First-principles data

Nb2CSn MAX phase, In-for-Sn substitution (In_Sn), sublattice concentration 1/8 by SevenNet-0 (machine-learned potential) → substitution energy 0.0 eV
AgNa3S2 (Ibam, no. 72), neutral antisite S on the Ag sublattice (S_Ag), 24-atom cell, μi = μi(pure element) by PBEsol → formation energy 1.2 eV
ordered Hg0.5Zn0.5S (P3m1, no. 156) by Stillinger-Weber (force field) → B0 87 GPa
MoTiN (I-4m2, no. 119), (100) surface, 6.4 Å thick by r2SCAN → DOS near EF (about ±0.2 eV) 0.776 states/eV per atom
GaInSSe (R3m, no. 160) by PBE+D3(BJ) → lattice parameter along the a axis 3.806 Å, lattice parameter c 24.12 Å
HfSSe (P3m1, no. 156) by PBE+D3(BJ) → mean atomic volume 23 Å³ per atom
BiSbSe2Te (R3m, no. 160), Ti-for-Bi substitution (Ti_Bi), sublattice concentration 1/7 by PBE+D3(BJ) → lattice parameter along the a axis 4.155 Å, lattice parameter c 28.59 Å, doped-site bond distance d_avg, averaged over the 6 nearest neighbours 2.744 Å, atomic volume change ΔΩ/Ω0 -1.422 %
Si5C3Ge2 (Cm, no. 8), neutral vacancy on the C sublattice (V_C) (site 3 of 3), 30-atom cell, μi = μi(pure element) by PBE → formation energy -1.3 eV
Ga3AsSb2 (P3m1, no. 156), Ge-for-Sb substitution (Ge_Sb) (site 2 of 2), Ge doping level: 12.5% by LDA → DOS near EF (about ±0.4 eV) 0.140 states/eV per atom
TiZrHfN3 (P3m1, no. 156) by LDA → DOS near EF (about ±0.4 eV) 0.338 states/eV per atom
ordered Ge0.5Si0.5O2 (Pc, no. 7), neutral vacancy on the Si sublattice (V_Si), cell size N_atoms = 24 by HSE06@PBE → calculated energy separation between the highest filled and lowest empty states 2.606 eV, cell spin magnetic moment 4 μ_B, largest on-site spin moment 0.591 μ_B
SnSi2Ge3 (Imm2, no. 44), (010) surface, 6.1 Å layer with hydrogen surface passivation by PBEsol → electron affinity χ 3.4 eV
ordered Sc0.25In0.75N (Pm, no. 6), C-for-N substitution (C_N) (site 3 of 4), C doping level: 6.25% by r2SCAN → cell spin magnetic moment 1 μ_B, largest on-site spin moment 0.272 μ_B
ordered GaTe0.5S0.5 (R3m, no. 160), 2D slab, 1 ML by rev-vdW-DF2 (remark: doubtful) → ionization potential 5.7 eV
Pb4S2SeTe (C2/m) by PW91 (remark: doubtful) → direction-averaged hole mass mh (harmonic mean) 0.127 m₀
γ-Ca3P2O8, neutral vacancy on the Ca sublattice (V_Ca) (10-fold site), cell size N_atoms = 52 by PBEsol → mean outward displacement of first-shell atoms from the defect site 0.098 Å, largest displacement of a host atom 0.441 Å
AlB3N4, 2D slab by r2SCAN (remark: doubtful: the cell and its end members may not have kept one structure) → E_mix (reference: BN and AlN sheets of the same type) 271.4 meV/atom
Ga2Zr (Cmmm, no. 65) by PBE → formation energy per atom -0.6 eV per atom
ordered W0.5Mo0.5Se2 (P-6m2, no. 187), neutral vacancy on the Se sublattice (V_Se) (next to 3 W), -1.6% biaxial (0001) strain, 24-atom supercell, elemental reference states by PBE+D3(BJ) → formation energy 2.9 eV
Sn4CuAg11 (Fmm2, no. 42), Ga-for-Sn substitution (Ga_Sn) (site 1 of 2), sublattice concentration 1/8 by PBE → lattice parameter along the a axis 9.597 Å, cell length b 12.01 Å, lattice parameter c 10.46 Å, doped-site bond distance d_avg, averaged over the 12 nearest neighbours 2.945 Å, atomic volume change ΔΩ/Ω0 -1.185 %
AlGa3P2As2 (R3m, no. 160), (11-20) surface, 3.9 Å thick by PBEsol → calculated band-gap energy 1.7 eV
Ga2Zn2K (P4/nmm, no. 129), (100) surface, 8.9 Å thick by LDA → DOS near EF (about ±0.2 eV) 0.387 states/eV per atom
molybdenum(IV) selenide (P2_1/m, no. 11), 2D slab, 1 ML by LDA (remark: doubtful: it includes the strain energy of another functional's geometry) → formation energy per atom -0.6 eV per atom
ThGeSe (I4/mmm, no. 139), neutral vacancy on the Th sublattice (V_Th), 30-atom cell, μi = μi(pure element) by r2SCAN (remark: doubtful) → formation energy 5.3 eV